{"formula": "Ba3Zn2Sb4", "sg": "C2/m", "xc": "vdW-DF3-opt2", "volume [Å³ per atom]": 32.8}
{"formula": "Pd", "sg": "#225", "case": "(110)-plane biaxial strain: +1.6%, cell clamped out of plane", "xc": "r2SCAN", "resistivity at 300 K [μΩ cm]": 11.1, "observed": "unstrained Pd (Fm-3m): resistivity = 10.7 μΩ cm (293 K)"}
{"formula": "Y₂B₂O₄SeS", "sg": "#8", "xc": "SevenNet-l3i5 (machine-learned potential)", "volume [Å³ per atom]": 19.5}
{"formula": "TiGeSi", "sg": "#15", "xc": "r2SCAN", "computed band gap [eV]": 0.00}